SrCaAuP in F-43m; PBEsol (remark: without LO-TO splitting); top optical phonon: 165 cm-1
phosphorus in R-3m; LDA; lowest optical phonon at the zone centre (negative if imaginary): 50.13 cm⁻¹
Tl<sub>3</sub>SCl in C2/m; r2SCAN; computed band gap: 0.41 eV
Cu<sub>2</sub>Al<sub>2</sub>STe<sub>3</sub> in C2; r2SCAN+D3(BJ)-ATM; mean electron mass: 0.22 m_e
TiPdAl in P6<sub>3</sub>/mmc; EAM (force field); volume: 17.0 Å³/atom
V3Mn6ZnCd2 in Cmmm; SevenNet-0 (machine-learned potential) (remark: doubtful: it relaxed to a cell whose proportions differ from the given one's by over 8%); volume: 13.9 Å³/atom
BaMgN<sub>4</sub> in C2; PBEsol; density of states within about 0.4 eV of the Fermi level: 0.519 states/eV per atom; highest zone-centre vibration of the computed cell: 1569 cm⁻¹
CdRh<sub>2</sub>In in Fm-3m; HSEsol; density of states within about 0.2 eV of the Fermi level: 0.284 states/eV per atom; mean Fermi velocity: 7.656 10⁵ m/s
ReIr<sub>5</sub> in Cmmm; OFR2; density of states within about 0.2 eV of the Fermi level: 0.784 states/eV per atom
MgYIr2Ga2 in P-3m1, -2% biaxial strain in the (0001) plane; HSE06; lowest optical phonon at the zone centre (negative if imaginary): 85.13 cm⁻¹
breithauptite (NiSb) in P63/mmc; PET-OMat-S (machine-learned potential); lowest optical phonon at the zone centre (negative if imaginary): 129.8 cm⁻¹
Ge<sub>5</sub>Si<sub>2</sub>C in P3m1; HSE06; computed band gap: 0.00 eV
Rb<sub>2</sub>SrCd<sub>2</sub>O<sub>4</sub> in C2/m, lattice parameters set to Rb<sub>2</sub>BaCd<sub>2</sub>O<sub>4</sub> values; r2SCAN; static permittivity: 10.5
InO in I4/mmm; SG4; volume: 18.2 Å³/atom
Ni<sub>2</sub>PtMn in P4/mmm, lattice parameters set to Ni<sub>2</sub>PtPd values; SOGGA; net moment: 1.20 μB/atom
Ti<sub>4</sub>RhCu in Cmmm; HSE06; computed band gap: 0.00 eV